Computed values

Crystal; Symmetry; Case; Functional; Result
SiTe; Cmc21; started as P21; r²SCAN+rVV10; "Hill shear modulus 18.37 GPa; VRH Young's modulus 45.30 GPa; energy relative to the Cmc21 phase -0.060 meV atom⁻¹; ν_H 0.233"
AgTl5; I4/mcm; -; PET-OMat-S (machine-learned potential); "Hill shear modulus 3.57 GPa; VRH Young's modulus 10.24 GPa; elastic stiffness constant C11 28.36 GPa; elastic stiffness constant C12 23.57 GPa; elastic stiffness constant C13 23.08 GPa; elastic stiffness constant C33 33.49 GPa"
Ni2CoAuSe8; C2/m; -; PET-OMat-S (machine-learned potential); "Hill shear modulus 20.01 GPa; VRH Young's modulus 51.91 GPa; ν_H 0.297; speed of sound (longitudinal, polycrystalline) 3.105 km s⁻¹; transverse acoustic velocity v_T in polycrystalline form 1.667 km s⁻¹; Debye temperature (elastic) 206.5 K"
Ag5Zn2; P-1; -; PET-OMat-S (machine-learned potential); "Hill shear modulus 17.97 GPa; VRH Young's modulus 50.47 GPa; ν_H 0.404; speed of sound (longitudinal, polycrystalline) 3.452 km s⁻¹; transverse acoustic velocity v_T in polycrystalline form 1.386 km s⁻¹; Debye temperature (elastic) 181.8 K"
Ti2TaNbCo12; P4/mmm; -; SevenNet-0 (machine-learned potential); "Hill shear modulus 57.09 GPa; VRH Young's modulus 156.1 GPa; elastic stiffness constant C11 234.8 GPa; elastic stiffness constant C12 173.9 GPa; elastic stiffness constant C13 178.4 GPa; elastic stiffness constant C33 231.3 GPa"
Ir2Pd2CoNi3Si4; Pmm2; -; SevenNet-0 (machine-learned potential); "Hill shear modulus 34.22 GPa; VRH Young's modulus 97.94 GPa; ω_max(Γ) of the simulation cell 434.7 1/cm; energy relative to the Fmm2 ordering -0.099 meV atom⁻¹; ν_H 0.431; speed of sound (longitudinal, polycrystalline) 5.217 km s⁻¹"
Sn3Se2Te; P-3m1; -; rev-vdW-DF2; "Hill shear modulus 29.15 GPa; VRH Young's modulus 72.74 GPa; ν_H 0.248; speed of sound (longitudinal, polycrystalline) 3.762 km s⁻¹; transverse acoustic velocity v_T in polycrystalline form 2.179 km s⁻¹; Debye temperature (elastic) 234.5 K"
ZrAu2Al; P63/mmc; -; EAM (force field); "Hill shear modulus 13.75 GPa; VRH Young's modulus 39.37 GPa; elastic stiffness constant C11 105.3 GPa; elastic stiffness constant C12 92.57 GPa; elastic stiffness constant C13 76.65 GPa; elastic stiffness constant C33 172.1 GPa"
Ru4Co5Ni; P-6m2; -; MACE-MPA-0 (machine-learned potential); "Hill shear modulus 117.5 GPa; VRH Young's modulus 298.7 GPa; elastic stiffness constant C11 406.0 GPa; elastic stiffness constant C12 148.7 GPa; elastic stiffness constant C13 114.6 GPa; elastic stiffness constant C33 394.3 GPa"
BaSc2Al2O7; P63/m; external pressure of 4.5 GPa; DFT-PBEsol; "Hill shear modulus 67.82 GPa; VRH Young's modulus 177.8 GPa; elastic stiffness constant C11 247.6 GPa; elastic stiffness constant C12 124.9 GPa; elastic stiffness constant C13 95.27 GPa"
Cd2GeO4; Pbam; -; SevenNet-l3i5 (machine-learned potential); "Hill shear modulus 49.24 GPa; VRH Young's modulus 133.3 GPa; ν_H 0.354; speed of sound (longitudinal, polycrystalline) 5.538 km s⁻¹; transverse acoustic velocity v_T in polycrystalline form 2.635 km s⁻¹; Debye temperature (elastic) 384.5 K"
CoPtPd2; Pmm2; -; MACE-MPA-0 (machine-learned potential); "Hill shear modulus 71.28 GPa; VRH Young's modulus 190.1 GPa; ν_H 0.334; speed of sound (longitudinal, polycrystalline) 4.628 km s⁻¹; transverse acoustic velocity v_T in polycrystalline form 2.312 km s⁻¹; Debye temperature (elastic) 316.4 K"